When BaFe2(PO4)2 (space group P1) is calculated with r2SCAN+U shifted to the HSE06 gap, the refractive index at long wavelengths is 1.77, the electronic permittivity is 3.15, the refractive index at 589 nm is 1.80, the birefringence at long wavelengths is 0.039, the birefringence at 589 nm is 0.051 and the Abbe number is 39.
When monoclinic Y₂Cr₂O₇ (yttrium chromium oxide) (space group #12) is calculated with r2SCAN+U shifted to the HSE06 gap, the refractive index at long wavelengths is 1.99, the electronic permittivity is 3.95, the refractive index at 589 nm is 2.05, the birefringence at long wavelengths is 0.076, the birefringence at 589 nm is 0.103 and the Abbe number is 20.
We ran r2SCAN shifted to the HSE06 gap on triclinic Ga2 Mn1 S3 Se1 (space group #1) and found that its refractive index at long wavelengths is 2.35, its electronic permittivity is 5.50, its refractive index at 589 nm is 2.46, its birefringence at long wavelengths is 0.028, its birefringence at 589 nm is 0.033 and its Abbe number is 15.
When tetragonal ZrVO₄ (zirconium vanadium oxide) (space group #109) is calculated with r2SCAN+U shifted to the HSE06 gap, the refractive index at long wavelengths is 2.42, the electronic permittivity is 5.87, the refractive index at 589 nm is 2.76, the birefringence at long wavelengths is 0.114, the birefringence at 589 nm is 0.053 and the onset of direct absorption at 1 per μm is 2.26 eV.
When monoclinic C32 Cl16 Cu1 N8 (space group #12) is calculated with r2SCAN+rVV10 shifted to the HSE06 gap, the refractive index at long wavelengths is 2.50, the electronic permittivity is 6.25, the refractive index at 589 nm is 1.76, the birefringence at long wavelengths is 1.216, the birefringence at 589 nm is 0.221 and the onset of direct absorption at 1 per μm is 1.34 eV.
We ran r2SCAN shifted to the HSE06 gap on orthorhombic TlAgF₄ (thallium silver fluoride) (space group #65) and found that its refractive index at long wavelengths is 1.89, its electronic permittivity is 3.56, its refractive index at 589 nm is 2.05, its birefringence at long wavelengths is 0.220, its birefringence at 589 nm is 0.264 and its onset of direct absorption at 1 per μm is 1.53 eV.
We ran r2SCAN shifted to the HSE06 gap on Bi14O16(SeO4)5 (space group C2) and found that its refractive index at long wavelengths is 2.17, its electronic permittivity is 4.72, its refractive index at 589 nm is 2.24, its birefringence at long wavelengths is 0.054, its birefringence at 589 nm is 0.063 and its Abbe number is 24.
We ran r2SCAN+U shifted to the HSE06 gap on triclinic Cr7 O24 P6 (space group #2) and found that its refractive index at long wavelengths is 1.83, its electronic permittivity is 3.35, its refractive index at 589 nm is 1.88, its birefringence at long wavelengths is 0.043, its birefringence at 589 nm is 0.047 and its onset of direct absorption at 1 per μm is 2.67 eV.
When orthorhombic TlMnScTe₃ (thallium manganese scandium telluride) (space group #63) is calculated with r2SCAN+rVV10 shifted to the HSE06 gap, the refractive index at long wavelengths is 3.15, the electronic permittivity is 9.91, the refractive index at 589 nm is 4.20, the birefringence at long wavelengths is 0.183, the birefringence at 589 nm is 0.850 and the onset of direct absorption at 1 per μm is 1.90 eV.
When orthorhombic AcH(CN₂) (space group #63) is calculated with r2SCAN shifted to the HSE06 gap, the refractive index at long wavelengths is 2.06, the electronic permittivity is 4.25, the refractive index at 589 nm is 2.12, the birefringence at long wavelengths is 0.400, the birefringence at 589 nm is 0.438 and the Abbe number is 28.
When rhombohedral RbAuCl₂ (rubidium gold chloride) (space group #166) is calculated with r2SCAN shifted to the HSE06 gap with spin–orbit coupling, the refractive index at long wavelengths is 1.58, the electronic permittivity is 2.49, the refractive index at 589 nm is 1.60, the birefringence at long wavelengths is 0.162, the birefringence at 589 nm is 0.172 and the Abbe number is 37.
When monoclinic Sr₃CaNb₂O₉ (strontium calcium niobium oxide) (space group #14) is calculated with r2SCAN shifted to the HSE06 gap, the refractive index at long wavelengths is 2.02, the electronic permittivity is 4.08, the refractive index at 589 nm is 2.07, the birefringence at long wavelengths is 0.034, the birefringence at 589 nm is 0.038 and the Abbe number is 30.
We ran r2SCAN+rVV10 shifted to the HSE06 gap on monoclinic Hg1 K2 Se1 Te1 (space group #11) and found that its refractive index at long wavelengths is 2.39, its electronic permittivity is 5.71, its refractive index at 589 nm is 2.71, its birefringence at long wavelengths is 0.458, its birefringence at 589 nm is 0.648 and its onset of direct absorption at 1 per μm is 1.70 eV.
When orthorhombic BaSr₂PbO₅ (barium strontium lead oxide) (space group #71) is calculated with r2SCAN shifted to the HSE06 gap, the refractive index at long wavelengths is 1.97, the electronic permittivity is 3.89, the refractive index at 589 nm is 2.03, the birefringence at long wavelengths is 0.032, the birefringence at 589 nm is 0.031 and the Abbe number is 22.
We ran r2SCAN+rVV10 shifted to the HSE06 gap on monoclinic C₁₀H₁₂I₄N₂Pb (space group #14) and found that its refractive index at long wavelengths is 2.13, its electronic permittivity is 4.54, its refractive index at 589 nm is 2.30, its birefringence at long wavelengths is 0.068, its birefringence at 589 nm is 0.064 and its onset of direct absorption at 1 per μm is 2.69 eV.
When Pb5As3O9Cl (space group P63/m) is calculated with r2SCAN shifted to the HSE06 gap, the refractive index at long wavelengths is 2.18, the electronic permittivity is 4.76, the refractive index at 589 nm is 2.27, the birefringence at long wavelengths is 0.027, the birefringence at 589 nm is 0.021 and the Abbe number is 19. In experiments on it, the refractive index is 2.295 (finnemanite, single crystal, at 589 nm, in the basal plane) and the size of the birefringence is 0.01 (finnemanite, single crystal, at 589 nm).
When monoclinic C₆H₂BrF₃ (space group #7) is calculated with r2SCAN+rVV10 shifted to the HSE06 gap, the refractive index at long wavelengths is 1.74, the electronic permittivity is 3.03, the refractive index at 589 nm is 1.78, the birefringence at long wavelengths is 0.310, the birefringence at 589 nm is 0.341 and the Abbe number is 26.
When monoclinic ordered Bi₂Se₂.₅S₀.₅ (space group #12) is calculated with r2SCAN+rVV10 shifted to the HSE06 gap, the refractive index at long wavelengths is 4.12, the electronic permittivity is 17.0, the refractive index at 589 nm is 4.54, the birefringence at long wavelengths is 0.582, the birefringence at 589 nm is 0.398 and the onset of direct absorption at 1 per μm is 1.07 eV.
We ran r2SCAN shifted to the HSE06 gap on hexagonal Ca5 H1 P3 (space group #193) and found that its refractive index at long wavelengths is 2.78, its electronic permittivity is 7.74, its refractive index at 589 nm is 3.25, its birefringence at long wavelengths is 0.055, its birefringence at 589 nm is 0.005 and its onset of direct absorption at 1 per μm is 1.71 eV.
When monoclinic Cs1 Nb2 P1 S10 (space group #7) is calculated with r2SCAN+rVV10 shifted to the HSE06 gap, the refractive index at long wavelengths is 2.42, the electronic permittivity is 5.87, the refractive index at 589 nm is 2.59, the birefringence at long wavelengths is 0.235, the birefringence at 589 nm is 0.354 and the onset of direct absorption at 1 per μm is 2.54 eV.
When RbPuSbO6 (space group Imma) is calculated with r2SCAN shifted to the HSE06 gap, the refractive index at long wavelengths is 2.02, the electronic permittivity is 4.09, the refractive index at 589 nm is 2.12, the birefringence at long wavelengths is 0.046, the birefringence at 589 nm is 0.077 and the onset of direct absorption at 1 per μm is 2.72 eV.
We ran r2SCAN+U+rVV10 shifted to the HSE06 gap on KTiI3 (space group P1) and found that its refractive index at long wavelengths is 1.96, its electronic permittivity is 3.86, its refractive index at 589 nm is 2.03, its birefringence at long wavelengths is 0.045, its birefringence at 589 nm is 0.056 and its onset of direct absorption at 1 per μm is 3.51 eV.
When rhombohedral Li₂SrPbCl₆ (lithium strontium lead chloride) (space group #146) is calculated with r2SCAN+rVV10 shifted to the HSE06 gap, the refractive index at long wavelengths is 1.85, the electronic permittivity is 3.42, the refractive index at 589 nm is 1.89, the birefringence at long wavelengths is 0.032, the birefringence at 589 nm is 0.035 and the Abbe number is 30.
When La2MoO6 (space group C2/c) is calculated with r2SCAN shifted to the HSE06 gap, the refractive index at long wavelengths is 2.11, the electronic permittivity is 4.47, the refractive index at 589 nm is 2.17, the birefringence at long wavelengths is 0.075, the birefringence at 589 nm is 0.087 and the Abbe number is 25.